At the a mean-field microkinetic model on rev-vdW-DF2 (worse than guessing on published processes) level, thermal ALD of RhAl on Al/Rh-terminated RhAl(110) from Rh(CH2CHCH2)3, then Al(N(CH3)2)3, then H2 (doses: 10 Pa for 2 s then 100 Pa for 10 s then 100 Pa for 10 s, with 5 s purges) (remark: this model missed its lab check; the model has no sink for the precursor's carbon, so any that stays limits growth; growth, off the film's composition; the co-reactant alone keeps depositing its own metal) shows a net Al growth per cycle (400 °C) of 6.3 atoms/nm² and a net Rh growth per cycle (400 °C) of 0.95 atoms/nm².

At the a mean-field microkinetic model on rev-vdW-DF2 (worse than guessing on published processes) level, thermally activated (plasma-free) ALD of Al3Ta on Al3Ta(110) with Al termination, half-cycles in the order TaF5, AlH(CH3)2 (doses: 10 Pa for 2 s then 100 Pa for 10 s, with 5 s purges) (remark: this model missed its lab check; growth, off the film's composition; the amount may depend on the film's assumed reach; the co-reactant alone keeps depositing its own metal) shows a net Al growth per cycle (200 °C) of 10 atoms/nm² and a net Ta growth per cycle (200 °C) of 6.1 atoms/nm².

According to a mean-field microkinetic model on r2SCAN+rVV10//rev-vdW-DF2 (worse than guessing on published processes), thermal ALD of IrAl on Al/Ir-terminated IrAl(110) from Ir(C2H4)2Cp, then Al(N(CH3)2)3, then H2 (doses: 10 Pa for 2 s then 100 Pa for 10 s then 100 Pa for 10 s, with 5 s purges) (remark: this model missed its lab check; the model has no sink for the precursor's carbon, so any that stays limits growth; self-limited growth, off the film's composition) has a net Al growth per cycle (400 °C) of 4.5 atoms/nm² and a net Ir growth per cycle (400 °C) of 2.3 atoms/nm².

At the a mean-field microkinetic model on rev-vdW-DF2 (worse than guessing on published processes) level, the TiF4/Al(CH3)2Cl/H2 thermal ALD process for TiAl on Al-terminated γ-TiAl(110) (doses: 10 Pa for 2 s then 100 Pa for 10 s then 100 Pa for 10 s, with 5 s purges) (remark: this model missed its lab check; saturation is unsure, as dense layers rebuild the surface; no growth of TiAl, with solid TiC favoured; that may be false, as this functional puts deposition too far uphill; not yet steady) shows a net Al growth per cycle (100 °C) of 0.00 atoms/nm², a net Ti growth per cycle (100 °C) of 0.0074 atoms/nm², a net Al growth per cycle (200 °C) of 0.014 atoms/nm² and a net Ti growth per cycle (200 °C) of 0.00 atoms/nm².

At the a mean-field microkinetic model on RPBE//rev-vdW-DF2 (worse than guessing on published processes) level, thermal ALD of CuAl2 on Al-terminated θ-CuAl2(001) from Cu(dmap)2, then AlI3, then H2 (doses: 10 Pa for 2 s then 100 Pa for 10 s then 100 Pa for 10 s, with 5 s purges, dmap: 1-dimethylamino-2-propoxide) (remark: this model missed its lab check; the precursor already loosens a ligand as it lands; the model has no sink for the precursor's carbon, so any that stays limits growth; saturation is unsure, as dense layers rebuild the surface; etching; that may be false, as this functional puts deposition too far uphill; the amount may depend on the film's assumed reach; etching may be this functional's error) shows a net Al growth per cycle (400 °C) of -10 atoms/nm² and a net Cu growth per cycle (400 °C) of -5.0 atoms/nm².

At the a mean-field microkinetic model on r2SCAN+rVV10//rev-vdW-DF2 (worse than guessing on published processes) level, the thermal ALD process for NiAl with Ni(CH2CHCH2)2 as the first precursor and AlH(CH3)2 as the second reactant on Al- and Ni-co-terminated NiAl(110) (doses: 10 Pa for 2 s then 100 Pa for 10 s, with 5 s purges) (remark: this model missed its lab check; growth from the precursor alone may be false; the model has no sink for the precursor's carbon, so any that stays limits growth; saturation is unsure, as dense layers rebuild the surface; no growth of NiAl, with solid C favoured; that may be false, as this functional puts deposition too far uphill) shows a net Al growth per cycle (200 °C) of 0.00 atoms/nm² and a net Ni growth per cycle (200 °C) of 0.00 atoms/nm².

At the a mean-field microkinetic model on r2SCAN+rVV10//rev-vdW-DF2 (worse than guessing on published processes) level, the thermal ALD process for Al3Sc with ScBr3 as the first precursor and Al(C2H5)3 as the second reactant on Al- and Sc-co-terminated Al3Sc(111) (doses: 10 Pa for 2 s then 100 Pa for 10 s, with 5 s purges) (remark: this model missed its lab check; the cycles deposit an excess of the co-reactant's metal, with solid C favoured; the co-reactant alone keeps depositing its own metal) shows a net Al growth per cycle (400 °C) of 1.3 atoms/nm² and a net Sc growth per cycle (400 °C) of 0.00 atoms/nm².

At the a mean-field microkinetic model on optB88-vdW//rev-vdW-DF2 (worse than guessing on published processes) level, thermal ALD of CoAl on Al/Co-terminated CoAl(110) from CoH(PF3)4, then AlH(CH3)2 (doses: 10 Pa for 2 s then 100 Pa for 10 s, with 5 s purges) (remark: this model missed its lab check; growth from the precursor alone may be false; no growth of CoAl, with solid C favoured; that may be false, as this functional puts deposition too far uphill) shows a net Al growth per cycle (100 °C) of 0.00 atoms/nm² and a net Co growth per cycle (100 °C) of 0.00 atoms/nm².

According to a mean-field microkinetic model on r2SCAN+rVV10//rev-vdW-DF2 (worse than guessing on published processes), thermal ALD of Al3Ti on Al-terminated Al3Ti(110) from TiCpCl3, then Al(CH3)2Cl, then H2 (doses: 10 Pa for 2 s then 100 Pa for 10 s then 100 Pa for 10 s, with 5 s purges) (remark: this model missed its lab check; the model has no sink for the precursor's carbon, so any that stays limits growth; saturation is unsure, as dense layers rebuild the surface; no growth of Al3Ti, with solid TiC favoured; that may be false, as this functional puts deposition too far uphill) has a net Al growth per cycle (100 °C) of 0.00 atoms/nm² and a net Ti growth per cycle (100 °C) of 0.00 atoms/nm².

At the a mean-field microkinetic model on optB88-vdW//rev-vdW-DF2 (worse than guessing on published processes) level, the three-pulse thermal ALD process for RuAl with Ru3(CO)12 first, Al(CH3)3 second and H2 third on Al-terminated RuAl(100) (doses: 10 Pa for 2 s then 100 Pa for 10 s then 100 Pa for 10 s, with 5 s purges) (remark: this model missed its lab check; growth from the precursor alone may be false; the model has no sink for the precursor's carbon, so any that stays limits growth; growth, off the film's composition, with solid C favoured; the co-reactant alone keeps depositing its own metal) shows a net Al growth per cycle (400 °C) of 2.8 atoms/nm² and a net Ru growth per cycle (400 °C) of 0.35 atoms/nm².